Computed values

Crystal, Space group, System, Functional, Remark, Result
amorphous SiO2 with 4.1 Si-CH3 per nm², -, surface Si atom (bonded to 3 O and C; 1.6 Å below the surface's top heavy atom; one of 4 alike), r2SCAN+rVV10, "one small patch, and a learned potential made the glass", shortest Si-O bond distance 1.61 Å; largest bond length d(Si–O) 1.66 Å; d_Si-C 1.84 Å
*CH2C(N)CHO + *O → *CH2C(N)CO + *OH on Cu(111), -, -, r2SCAN+rVV10//rev-vdW-DF2, the same calculation in rev-vdW-DF2 missed its lab check, energy barrier measured from the isolated adsorbed reactants 1.40 eV
vacuum-separated HfO2 (111) slab containing 5 cation layers and constructed from the monoclinic structure (space group P21/c), -, "pristine surfaces, ε_biaxial = -1.5%", r2SCAN+rVV10, not checked against measurements, "interlayer spacing between cation layers 1 and 2 (numbered from the surface, averaged over both faces) 2.843 Å; interlayer spacing between cation layers 2 and 3 (numbered from the surface, averaged over both faces) 2.852 Å"
cyclo[C(CH(CH3)2)CH2CH2C(CH3)CHCH]_ad → cyclo[C(CH(CH3)2)CHCH2C(CH3)CHCH]_ad + H_ad on the (0001) surface of Ru, -, -, harmonic transition-state theory on optB88-vdW//rev-vdW-DF2, the same calculation in rev-vdW-DF2 missed its lab check on barriers, "log10 of the rate constant of the forward reaction in s⁻¹ at 200 °C 10.0; log10 of the rate constant of the forward reaction in s⁻¹ at 300 °C 10.6; log10 of the rate constant of the forward reaction in s⁻¹ at 400 °C 11.1; log10 of the site-normalized backward rate constant in s⁻¹ at unit coverages, 300 °C 3.0; log10 of the reactive sticking coefficient at 300 °C 0.0"
diamond cubic Si, Fd-3m, "interstitial As, charge 0, spin 1/2, about Cs symmetry, nucleus: Si with 4 Si at 2.31 to 2.38 Å, 2.83 Å from the atom with the most spin, mean of 2 alike", r2SCAN on HSE06 geometries, the isotropic part lacks core polarization, isotropic HFCC of ²⁹Si -26.4 MHz; anisotropic ²⁹Si hyperfine constant b (A∥ = a + 2b) -1.39 MHz
V_O defect in the interface region of a-HfO2 on a-InGaZn4O7, -, "site with 3 Hf and 1 Zn neighbors in amorphous HfO2, 3.1 Å away from interface 2", hybrid DFT (HSE06), one site in one model, "total spin magnetic moment (q = +1) 1 Bohr magnetons; shortest Zn-Hf distance across the vacancy in charge state +1 3.12 Å; max. Hirshfeld spin per atom (Hf, q = +1) 0.23 Bohr magnetons"
fcc Rh Σ3 [1-10] ATGB with (11 11 -1)/(115) planes, -, -, r2SCAN + Landauer transport, this method missed its lab check; may include another fault beside the boundary, Sharvin-corrected specific resistance 0.249 fΩ m²; 1 − T̄ for electrons incident from the (11 11 -1) grain (T̄ = mean transmission probability) 36.1 %; 1 − T̄ for electrons incident from the (115) grain (T̄ = mean transmission probability) 37.6 %; areal Landauer conductance 1.480 ×10¹⁵ S/m²
ZnCl2 adsorbed at the bare (010) face of β-Ga2O3, -, "non-dissociative adsorption, θ = 0.73 nm⁻²", ωB97M-V//r2SCAN+rVV10, "not checked against measurements; the surface is metastable, as it has a lower form; at best metastable, as a reacted form is lower in r2SCAN+rVV10", "adsorption energy, negative when adsorption is favourable -3.01 eV"
amorphous In-Ga-Zn-O (In:Ga:Zn = 2:1:3), -, "Zn atom (bonded to 4 O at 1.94 to 1.99 Å), melt-quench model no. 2, without defects", LAK on r2SCAN geometries, such values missed their lab check; a learned potential made the glass, ⁶⁷Zn C_Q 13.5 MHz
bare Ir(111), -, "surface Ir atom (bonded to 9 Ir, and to O of the adsorbate; level with the adsorbate-free surface's top heavy atom) beside intact adsorbed MoOCl4, coverage 0.98 per nm²", r2SCAN on r2SCAN+rVV10 geometries, "partly dissociated, with a bond stretched by over 18%; at best metastable, as a reacted form is lower", "atoms-in-molecules (AIM) charge on Ir in the ground state 0.15 e; Bader charge on core-ionised Ir, counting the hole's positive charge -0.01 e"
cubic Nb3Al2C, No. 213, geometry optimized at the r²SCAN level, r2SCAN+SOC, -, areal ballistic conductance for transport normal to the (001) plane 0.216 ×10¹⁵ S/m²; areal ballistic conductance for transport normal to the (110) plane 0.206 ×10¹⁵ S/m²; areal ballistic conductance for transport normal to the (111) plane 0.206 ×10¹⁵ S/m²
a-InGaZnO4 at a low density of 4.75 g/cm³, -, "O atom (neighbours Zn at 1.90 Å (which has 3 O), Ga at 1.94 Å (4 O), Zn at 1.98 Å (4 O), In at 2.48 Å (6 O)), melt-quench model no. 2, without defects, 1 eV smearing, energy calibration from the experimental ZnO peak position", r2SCAN with a full core hole, not checked against measurements; a learned potential made the glass, "O K-edge XANES peak height (absolute cross section, peak 1 of 2) 1.01 Mb; X-ray absorption cross-section σ at the 2nd of 2 O K-edge peaks 1.16 Mb"
"Hf0.5Zr0.5O2:(Mg,W) in the polar Pca2₁ phase, on 3.12% and 3.12% of cation sites respectively", -, "zero pressure, one Hf15Zr15MgWO64 SQS", DFT-PBEsol, -, one third of the trace of the static dielectric tensor at fixed strain 24.9; clamped static relative permittivity along a (long axis) 21.9; static dielectric constant along b at fixed strain 27.2; static relative permittivity ε_r along the polar c-axis at constant strain 25.8
adsorbate-free W (110) facet, -, "Si atom (in Cl2Si; bonded to 2 Cl, and to 4 W of the surface) of reacted Si2Cl6 (split into ClSi (on W), Cl2Si (on W) and 3 × Cl (on W)), coverage 0.88 × 10¹⁴ cm⁻²", r2SCAN on r2SCAN+rVV10 geometries, other products may be lower, "atoms-in-molecules (AIM) charge on Si in the ground state 1.00 e; Bader charge on core-ionised Si, counting the hole's positive charge 0.23 e; screening electrons gained by the adsorbate with the core hole (Bader count, which overstates charge transfer) 1.36"
gas-phase ion-pair formation e⁻ + Sb(SiMe3) → Sb⁻ + SiMe3⁺ + e⁻, -, -, PBE0-D3(BJ)//ωB97X-D3(BJ), not checked against measurements, minimum energy thermochemically required for the reaction at 0 K 7.52 eV
Rb interstitial in a-InGaZnO4, -, "charge q = +1, E_F − E_VBM = E_g/2, mean of the per-cell minimum-energy sites", HSE06 on r2SCAN geometries, not checked against measurements; a learned potential made the glass, insertion energy relative to an isolated Rb atom -2.77 eV
atomic F adsorbed on Si-terminated NiSi2(111), -, -, detailed balance with unit sticking on rev-vdW-DF2, this method missed its lab check on binding energies, log10 of the desorption rate constant in s⁻¹ at 200 °C -42.6; log10 of the desorption rate constant in s⁻¹ at 300 °C -32.6; log10 of the desorption rate constant in s⁻¹ at 400 °C -25.6
clean (101) facet of anatase-phase TiO2, -, "ordered monolayer of the thiol C4H10S (R-SH → RS* + H*, R = butyl, H* on a surface anion), surface density 3.45 molecules per nm², 2 in each cell", rev-vdW-DF2, "not checked against measurements; protons moved, so the layer isn't quite the equation's product", monolayer formation energy per molecule from the uncoated substrate and the vapor (negative values favorable) -1.01 eV; reaction energy per unit area relative to the uncoated surface and gas-phase molecules (negative = favorable) -3.5 eV/nm²
monoclinic (P21/c) HfO2 with Ti on 6.25% of the cation sites, -, "clamped to the polar phase's (111) plane at +2% biaxial strain, in its own lowest orientation, one quasi-random Hf30Ti2O64 cell", DFT (LDA), not checked against measurements, "one third of the trace of the static dielectric tensor at fixed strain 19.7; zero-frequency out-of-plane permittivity, strain-clamped, with long axis roughly 55° and twofold axis roughly 55° from the film normal and the normal in the obtuse monoclinic angle 20.6; mean electronic dielectric constant 5.30; lowest principal clamped static permittivity ε^S 15.9; ε_2^S (static, ε_1^S ≤ ε_2^S ≤ ε_3^S, principal values) 21.2; largest principal static ε_r at constant strain 22.0"
hexagonal Ru2B3, No. 194, -, LAK, not checked against measurements, areal ballistic conductance for transport normal to the (0001) plane 0.354 ×10¹⁵ S/m²; areal ballistic conductance for transport normal to the (10-10) plane 0.502 ×10¹⁵ S/m²; areal ballistic conductance for transport normal to the (11-20) plane 0.533 ×10¹⁵ S/m²; areal ballistic conductance for transport normal to the (10-11) plane 0.514 ×10¹⁵ S/m²; orientation-averaged ballistic conductance per unit area 0.507 ×10¹⁵ S/m²
triclinic ordered Hf0.5Zr0.5O2, No. 2, "Al_Hf center, chemically ordered alloy", DFT (r2SCAN), -, unpaired electron count at charge +1 0.0; unpaired electron count at charge 0 1; unpaired electron count at charge -1 0.0
reaction 7 AlH3(N(CH3)3)(g) + TiF4(g) → Al3Ti(s) + 4 AlH2F(g) + 7 N(CH3)3(g) + 13/2 H2(g), -, -, rev-vdW-DF2, "this method missed its lab check, putting depositions too far uphill", "electronic energy of reaction 2.47 eV; Δ_rG at 200 °C, p_i = 1 bar for every gas -4.04 eV; Δ_rG at 300 °C, p_i = 1 bar for every gas -5.27 eV; Δ_rG at 400 °C, p_i = 1 bar for every gas -6.50 eV"
β-Si3N4(0001) with surface group densities of 6.0 nm⁻² for NH2 and 6.0 nm⁻² for NH, -, "etch step (*N)2TiF2 + HF(g) → (*N)TiF3 + *NH (HF breaking the Ti-N back bond; once the site has reacted with 1 HF; Ti in place of the reacting Si atom; the site also has a dative bond to *NH2), periodic slab with a lateral area of 1.50 nm²", rev-vdW-DF2//r2SCAN+rVV10, not checked against measurements; other bonds change too, product energy relative to the separated reactants at the best site found -1.52 eV
reaction CuCl(g) + Si2H6(g) → Cu(SiH3)(g) + SiH3Cl(g), -, -, transition-state theory with Eckart tunneling on PBE0-D3(BJ)//ωB97X-D3(BJ), "not checked against measurements; overstated, as the saddle lies below the reactants", base-10 logarithm of the limiting high-pressure rate constant k_∞ in cm³ molecule⁻¹ s⁻¹ at 100 °C -9.7; base-10 logarithm of the limiting high-pressure rate constant k_∞ in cm³ molecule⁻¹ s⁻¹ at 200 °C -10.2; base-10 logarithm of the limiting high-pressure rate constant k_∞ in cm³ molecule⁻¹ s⁻¹ at 300 °C -10.6; base-10 logarithm of the limiting high-pressure rate constant k_∞ in cm³ molecule⁻¹ s⁻¹ at 400 °C -10.9